compound & symmetry & functional & result \\
\hline
Pb$_2$AlBiO$_6$ & I4/m, tetragonal & HSE & calculated minimum vertical band gap 2.244 eV \\
RbCuF$_6$ & R-3m, rhombohedral & HSE & calculated minimum vertical band gap 2.618 eV; orientationally averaged effective hole mass (harmonic average) 4.803 m_0 \\